DFT results

r²SCAN predicts that Ni3AgCuGa3 [Pmm2, orthorhombic] (ε_biax = -0.75% in the (100) plane) has an average volume per atom of 13 Å³ per atom. PET-OMat-S (machine-learned potential) predicts that BaScRhO6 [P-31c, trigonal] has an average volume per atom of 16 Å³ per atom. GGA-PBEsol predicts that MgPb4SSe4 [I4/m, tetragonal] (ε_biax = -1% in the (001) plane) has an average volume per atom of 26 Å³ per atom. PET-OMat-S (machine-learned potential) gives Pt8Sn [I4/mmm, tetragonal] (ε_biax = +1.6% in the (110) plane) an average volume per atom of 16 Å³ per atom.